Simulation summary

At the r²SCAN+rVV10 on r²SCAN geometries level, the recoil ejection of F from the surface of MoS2 monolayer after addition of F at an areal density of 2.9 per square nanometre (outermost F atom with 1 F-Mo bond to the surface, recoil along the outward surface normal, 1.40 nm² cell, 0 K) (remark: not checked against measurements) shows a single-point removal energy of neutral F with no geometry optimization of 4.94 eV.
At the PBEsol (partly with r²SCAN force constants) + T-matrix level, Sb on Ga's site in wurtzite GaN (P63mc) (charge +2) (remark: not checked against measurements; the defect's scattering is probably a little low; a charged defect's resonance can depend on the cell's size) shows a minimum resonant phonon-scattering frequency, sharp or broad, from the phase shifts δ(ω) of 4.0 THz.
According to hybrid DFT (HSE06), a Ge substitutional complexed with a Se substitutional in c-Si (charge +1, spin 1/2, about C3v symmetry, nucleus: Si with 4 Si at 2.35 to 2.36 Å, 3.67 Å from the atom with the most spin, mean of 3 alike) (remark: probably depends on the cell's size) has an atomic spin population (Voronoi partitioning) of 0.011 electrons, a net s-electron spin within the atom's projector augmented-wave sphere of 0.001 electrons, an atomic p spin population ρ_p (PAW sphere) of 0.001 electrons and a d-projected spin magnetization within the atom's PAW sphere of 0.001 electrons.
At the r²SCAN+rVV10 level, a 2-atom Ni cluster on 4H-SiC(0001), with one H on each top Si atom (lowest form found, including any reaction with the surface) (remark: it reacts with the surface, and a lower structure may well be missing) shows a minimum intra-cluster Ni-Ni bond length of 2.52 Å, a nearest-neighbor distance to a surface H atom of 1.62 Å, a sum of the Bader charges of the cluster atoms of 0.06 e, a Σm_Hirshfeld over the cluster atoms (spin only) of 0.0 μB and a cluster–substrate binding energy excluding the relaxation of the detached cluster (positive = bound) of 4.67 eV.
At the rev-vdW-DF2 level, CCHC(O)O* → CHC* + CO2* on Pt(111) (remark: not checked against measurements) shows a reaction energy at infinite separation of the adsorbed species of 0.20 eV.
At the r²SCAN+rVV10 level, wurtzite Al0.67Sc0.33N with carbon and oxygen impurities occupying 2.08% and 2.08% of the anion sublattice, respectively (no applied stress, one quasirandom Al32Sc16CN46O supercell, lowest-energy route found for polarity inversion of 48 f.u., path unconstrained) (remark: not checked against measurements) shows a ferroelectric switching energy barrier of 65.7 meV per formula unit.
At the DFT (r2SCAN) level, dissolved Li in Ni3Si (Pm-3m, No. 221) (chemical potentials bounded by the elemental phases or spontaneous vacancy formation, competing compounds not considered) (remark: not checked against measurements) shows an equilibrium activation energy for diffusion by the interstitial mechanism, relative to its most stable site (Ni-rich limit) of 3.79 eV and an equilibrium activation energy for diffusion by the interstitial mechanism, relative to its most stable site (Si-rich limit) of 4.25 eV.
According to HSE06-D3(BJ) on r²SCAN+rVV10 geometries, one Cl atom on isolated single-layer graphene with a 6-atom vacancy of one ring (at its landing site) has a total spin magnetic moment of 1 μB, a maximum magnitude of an atomic moment opposed to the main moment, PAW-sphere integrated of 0.56 μB and a largest site-projected magnetic moment, absolute value within its PAW sphere of 0.57 μB.